First-principles data

- Be4SO3 (space group Cm): GGA-PBEsol mean distance from O to its 4 nearest neighbours 1.723 Å, mean distance from S to its 4 nearest neighbours 1.959 Å